Simulation summary

Calculations on YCuZnAs2 (P3m1) with derived from HSE06 under pressure (with r2SCAN's cells and pressures) yield a fall in the excess of the least direct HSE06 gap over the band gap for 1% more volume of 41 meV.